Computed values

[r2SCAN] α-CuInSe₂, point defect Ca_In, 1 in 8: calculated largest spacing between adjacent energy levels near the Fermi level = 0.220 eV, calculated energy separation between the highest filled and lowest empty states = 0.000 eV; vs lab value: undoped CuInSe2 (I-42d): band gap 1.01 eV
[Hartree-Fock] Ca₂SnO₄ (Pbam, no. 55), point defect Ag_Ca, 1 in 8 (remark: doubtful): calculated largest spacing between adjacent energy levels near the Fermi level = 12.26 eV; vs lab value: undoped Ca2SnO4 (Pbam): band gap 5.05 eV
[HSE12] ScVB4 (P6/mmm), (11-20) surface, 6.0 Å film (remark: doubtful: it includes the strain energy of another functional's geometry): γ_surf = 3.5 J/m2
[r2SCAN] YIr₆Ge₃Si (P-6m2, no. 187), point defect V_Ir⁰ (12-fold site), 33-atom cell: density of states within about 0.4 eV of the Fermi energy = 0.340 states/eV per atom
[r2SCAN] Hf₃Co₄Si₄ (Immm, no. 71), point defect V_Co⁰, 33-atom cell: average outward displacement of the defect's nearest neighbors = -0.013 Å, largest atomic shift in the host crystal = 0.088 Å
[r2SCAN] Nb3Al8 (C2/m), (100) surface, 4.6 Å film: density of states within about 0.2 eV of the Fermi energy = 0.423 states/eV per atom
[HISS] Hf₄SiC₂ (P2₁/m, no. 11): density of states within about 0.4 eV of the Fermi energy = 0.284 states/eV per atom
[r2SCAN] HfNi₄Al₃ (P4/mmm, no. 123), point defect Al_Hf⁰, 32-atom cell: density of states within about 0.4 eV of the Fermi energy = 0.483 states/eV per atom
[SevenNet-0+D3(BJ) (machine-learned potential)] YLF (LiYF₄), point defect V_Y⁰, 24-atom cell, from the pure elements (remark: doubtful: the cell, or its vacuum, may be too small for this result): formation enthalpy = 19.4 eV
[r2SCAN] MnAlB (010) surface (C2/m, no. 12), 7.3 Å film: vacuum work function = 4.6 eV
[HSE06] Cs4Ag2PBi (Amm2): calculated largest spacing between adjacent energy levels near the Fermi level = 1.534 eV, calculated energy separation between the highest filled and lowest empty states = 1.534 eV
[HSE03] Ti₂PtAgAl₂ (11-20) surface (P-6m2, no. 187), 6.6 Å film: density of states within about 0.2 eV of the Fermi energy = 0.763 states/eV per atom
[MS0] Li₂MgCoF₆ (R3, no. 146), point defect Na_Li (6-fold site), 1 in 8 (remark: doubtful: it includes the strain energy of another functional's geometry): energy of substitution = 0.6 eV
[r2SCAN] IrRh₈ (001) surface (I4/mmm, no. 139), 3.8 Å film: vacuum work function = 5.3 eV
[PBEsol] AuSbTe (110) surface (C2/c, no. 15), 12.6 Å film: γ_surf = 0.3 J/m2
[HSE06] Y₃Rh₄In₇ (P-1, no. 2): density of states within about 0.4 eV of the Fermi energy = 0.440 states/eV per atom
[PET-OMat-S (machine-learned potential)] SrInB2O6 (R-3), Pb substituting for In, 1 in 4: energy of substitution = 0.6 eV
[PBEsol] ordered Ge₀.₇₅Si₀.₂₅ (C2, no. 5), point defect Al_Si (next to 3 Ge and 1 Si), 1 in 6: energy of substitution = 0.4 eV
[M06-SX] K₃CrO₈ (I-42m, no. 121), point defect Liᵢ⁰, 24-atom cell: calculated largest spacing between adjacent energy levels near the Fermi level = 3.218 eV, calculated energy separation between the highest filled and lowest empty states = 3.218 eV, total magnetization of the cell = 3 μB, largest local magnetic moment (spin contribution) = 2.284 μB
[PBEsol] Cu2HfS2Se (C2/m), (001) surface, 6.6 Å film: γ_surf = 0.4 J/m2
[PBEsol] rock-salt InP, point defect N_P, 1 in 16: density of states within about 0.4 eV of the Fermi energy = 0.434 states/eV per atom
[WC] La₅AuSn₂ (Pbam, no. 55): density of states within about 0.4 eV of the Fermi energy = 1.049 states/eV per atom
[vdW-DF-C09] Cs2Cd2AsBi (P4mm), Ga substituting for Cd, 1 in 8 (remark: doubtful: it includes the strain energy of another functional's geometry): energy of substitution = 0.2 eV
[HLE16] ordered Cd₀.₂₅Zn₀.₇₅Te (R3m, no. 160): calculated Eg = 1.7 eV
[PBEsol] CsFeF₄ (Pbcm, no. 57) (remark: not the ground state): lattice constant a = 6.451 Å, unit cell dimension b = 7.803 Å, lattice parameter c = 7.882 Å
[HSE06] Co₃Ni (111) surface (Pm-3m, no. 221), 6.0 Å film: calculated Eg = 0.0 eV
[r²SCAN+D3(BJ)] In₂GaP₂As (I-4m2, no. 119), point defect V_In⁰, 30-atom cell: calculated largest spacing between adjacent energy levels near the Fermi level = 0.507 eV, calculated energy separation between the highest filled and lowest empty states = 0.000 eV
[HSE06] Sc3Co2Si4 (C2/m), (010) surface, 5.8 Å film: vacuum work function = 4.2 eV
[HSE06+BSE] ordered Zr₀.₅Ti₀.₅O₂ (Pmn2₁, no. 31): Eb^exc of the direct-exciton ground state = 0.820 eV, excitation energy of the lowest-lying bright excitonic state = 3.510 eV, refractive index at 589 nm including excitonic effects = 2.264; vs lab value: Zr0.5Ti0.5O2 (Pbcn): refractive index 2.2 (film, at 500 nm)
[mBEEF] famatinite Cu₃SbS₄: density of states within about 0.4 eV of the Fermi energy = 0.230 states/eV per atom
[r2SCAN] HfTaS₂Se₂, freestanding sheet (remark: doubtful: a missing or small moment may come from starting with too little spin, or none): calculated energy separation between the highest filled and lowest empty states = 0.000 eV
[HSE06+D3(BJ)] AlICl6 (P21): calculated largest spacing between adjacent energy levels near the Fermi level = 3.436 eV, calculated energy separation between the highest filled and lowest empty states = 3.436 eV